Cu3Au-type MnNi3: theory against experiment

### Lattice constant a
| source | value | notes |
|---|---|---|
| DFT-r2SCAN | 3.548 Å | calculated |
| DFT-PBE | 3.566 Å | calculated |
| DFT-PBEsol | 3.505 Å | calculated |
| measured | 3.58 Å | cP4 |

### Resistivity at 300 K
| source | value | notes |
|---|---|---|
| phonons alone in PBEsol, with the spins held in order, at 300 K | 5.82 μΩ cm | calculated |
| DFT-PBEsol | 5.8 μΩ cm | calculated |
| measured | 30 μΩ cm | ordered fcc, atomically ordered, before neutron irradiation |

### Net moment
| source | value | notes |
|---|---|---|
| rSCAN | 1.376 μB/atom | calculated |
| DFT-r2SCAN | 1.388 μB/atom | calculated |
| DFT-PBE | 1.194 μB/atom | calculated |
| PBEsol+SOC | 1.128 μB/atom | calculated |
| LAK | 1.388 μB/atom | calculated |
| HISS | 1.45 μB/atom | calculated |
| DFT-PBEsol | 1.135 μB/atom | calculated |
| rVV10+SOC | 1.177 μB/atom | calculated |
| optPBE-vdW | 1.129 μB/atom | calculated |
| DFT-HSE06 | 1.439 μB/atom | calculated |
| DFT (LDA) | 1.04 μB/atom | calculated |
| RPBE | 1.194 μB/atom | calculated |
| MS2 | 1.367 μB/atom | calculated |
| PW91 | 1.185 μB/atom | calculated |
| measured | 1.02 μB | saturation moment per atom, atomically ordered |